Calculated properties

At the HLE17 level, cubic HfRuCoAl (F-43m) (on the lattice of HfRuIrAl) shows a magnetic moment of 0.02 μB/atom.
At the MACE-MPA-0 (machine-learned potential) level, In4BAs2PSb2 (Cm) (-0.8% biaxial strain in the (001) plane) shows a volume of 27.6 Å³/atom.
According to RPA@r2SCAN, RhPd (P-6m2) (remark: doubtful: it includes the strain energy of another functional's geometry) has a formation energy of 0.09 eV/atom.
According to PBEsol, AlB2-type niobium diboride (P6/mmm) has a volume of 9.1 Å³/atom.